Simulation summary

| Formula | Symmetry | System | Theory | Result | lab value |
|---|---|---|---|---|---|
| HfPb2 | P6_222 | - | r²SCAN | density 13.31 g/cm³; energy above competing phases 120 meV/atom; cohesive energy 3.96 eV/atom; states at Fermi level 0.45 per eV per atom | - |
| PrOs2B2 | Fddd | - | r²SCAN | density 11.86 g/cm³; energy above competing phases -55 meV/atom; states at Fermi level 0.35 per eV per atom | - |
| Li2MgH4 | Cmmm | - | r²SCAN | density 0.99 g/cm³; energy above competing phases 38 meV/atom; cohesive energy 2.37 eV/atom | - |
| LaNiP | P-6m2 | - | r²SCAN+rVV10 | density 6.67 g/cm³; energy above competing phases 20 meV/atom; cohesive energy 5.49 eV/atom; states at Fermi level 0.42 per eV per atom | - |
| cubic spinel zinc germanate | - | - | r²SCAN | density 6.15 g/cm³; energy above competing phases 44 meV/atom; cohesive energy 4.31 eV/atom | Zn2GeO4 (hexagonal, R-3): density = 4.82 g/cm³ |
| CdMo6S8 | R-3 | - | r²SCAN | density 5.66 g/cm³; energy above competing phases -2 meV/atom; cohesive energy 4.68 eV/atom; states at Fermi level 0.62 per eV per atom | - |
| TlLaSe4 | P4/nbm | - | r²SCAN | density 6.28 g/cm³; cohesive energy 3.81 eV/atom | - |
| Nb6PtCu | Pm-3 | - | r²SCAN | density 9.98 g/cm³; cohesive energy 6.23 eV/atom; states at Fermi level 1.19 per eV per atom | - |
| arsenopyrite-type RuSbTe | - | - | optB86b-vdW | density 8.69 g/cm³; energy above competing phases -25 meV/atom | density = 8.87 g/cm³ (arsenopyrite type, 298 K, X-ray density) |
| Y3Si3F2 | Cmcm | - | r²SCAN+rVV10 | density 4.55 g/cm³; energy above competing phases 87 meV/atom; cohesive energy 5.64 eV/atom; states at Fermi level 0.34 per eV per atom | - |
| hafnium monosilicide | Cmcm | - | r²SCAN | density 10.16 g/cm³; states at Fermi level 0.22 per eV per atom | HfSi (Pnma): density = 10.28 g/cm³ (X-ray) |
| ZrRuSb | P-62m | - | r²SCAN | density 9.20 g/cm³; cohesive energy 5.46 eV/atom; states at Fermi level 0.694 per eV per atom | - |
| cesium hexafluorobismuthate | R-3 | - | r²SCAN | density 5.06 g/cm³; energy above competing phases -128 meV/atom; cohesive energy 3.44 eV/atom | - |
| W2ReB12 | Cmcm | - | r²SCAN | density 9.27 g/cm³; energy above competing phases 23 meV/atom; cohesive energy 6.75 eV/atom; states at Fermi level 0.13 per eV per atom | - |
| HgPdCl6 | P4_2/m | non-spin-polarized | r²SCAN+rVV10 | density 4.62 g/cm³; cohesive energy 2.33 eV/atom | - |
| LiSr2MgRh | P2_1/m | - | r²SCAN | density 3.36 g/cm³; cohesive energy 2.65 eV/atom; states at Fermi level 0.62 per eV per atom | - |
| ThAu2As2 | P-3m1 | - | r²SCAN | density 11.31 g/cm³; energy above competing phases 72 meV/atom; cohesive energy 4.38 eV/atom; states at Fermi level 0.01 per eV per atom | - |
| tolovkite (IrSbS) | P2_13 | - | r²SCAN+rVV10 | density 10.37 g/cm³; energy above competing phases -119 meV/atom; cohesive energy 5.09 eV/atom | density = 10.5 g/cm³ (tolovkite, calculated from X-ray cell) |
| Ir2BeGa | Fm-3m | - | PBE | density 15.13 g/cm³; energy above competing phases -4 meV/atom; cohesive energy 5.72 eV/atom; states at Fermi level 0.21 per eV per atom | - |
| Sc3Cd3CN | P3m1 | - | PBEsol | density 6.12 g/cm³; states at Fermi level 0.51 per eV per atom | - |
| CaInSe2 | P4/nmm | - | PBEsol | density 5.17 g/cm³; states at Fermi level 0.18 per eV per atom | - |
| Na2LuScO4 | R-3m | - | r²SCAN | density 5.55 g/cm³; energy above competing phases 15 meV/atom; cohesive energy 5.81 eV/atom | - |
| SnP2O4F5 | P4/nnc | - | r²SCAN+rVV10 | density 3.02 g/cm³; energy above competing phases 35 meV/atom; cohesive energy 4.72 eV/atom | - |
| BeGa2O4 | R-3 | - | r²SCAN | density 4.54 g/cm³; energy above competing phases 14 meV/atom; cohesive energy 5.30 eV/atom | - |
| LaIr2GeSi | I4mm | - | r²SCAN | density 11.40 g/cm³; energy above competing phases -3 meV/atom; cohesive energy 6.35 eV/atom; states at Fermi level 0.31 per eV per atom | - |
| MgGa2I4 | C2/m | - | r²SCAN+rVV10 | density 4.75 g/cm³; energy above competing phases 64 meV/atom; cohesive energy 2.63 eV/atom | - |
| LuZn2Al2 | I4/mmm | - | r²SCAN | density 6.81 g/cm³; energy above competing phases -13 meV/atom; cohesive energy 3.28 eV/atom; states at Fermi level 0.21 per eV per atom | - |
| SbS2 | C2/m | - | r²SCAN+rVV10 | density 4.08 g/cm³; cohesive energy 3.21 eV/atom | - |
| YMo2Al4 | I4/mmm | - | r²SCAN | density 5.36 g/cm³; energy above competing phases 9 meV/atom; cohesive energy 4.67 eV/atom; states at Fermi level 0.45 per eV per atom | - |
| CoHg2 | P4/mmm | - | r²SCAN | density 12.66 g/cm³; cohesive energy 1.62 eV/atom; states at Fermi level 0.372 per eV per atom | - |
| Mg2Co3Al2 | I4/mmm | - | r²SCAN | density 4.95 g/cm³; energy above competing phases 95 meV/atom; cohesive energy 3.75 eV/atom; states at Fermi level 0.27 per eV per atom | - |
| TlCuSe2 | I-42d | - | r²SCAN+rVV10 | density 7.00 g/cm³; energy above competing phases 10 meV/atom; cohesive energy 3.25 eV/atom; states at Fermi level 0.02 per eV per atom | density = 7.11 g/cm³ (chalcopyrite, L.T.) |